Within DD-PBE0 on HSE06 geometries, the complex formed by a vacant O site and an Y-for-Zr substitution in baddeleyite (zirconia) (charge 0, spin 1/2, on the O site with 3 Zr at a mean 2.09 Å, about C1 symmetry, nucleus: Zr with 6 O at 2.04 to 2.26 Å, with the most spin) (remark: not checked against measurements) is found to have a ⁹¹Zr quadrupole coupling constant CQ of -50.0 MHz.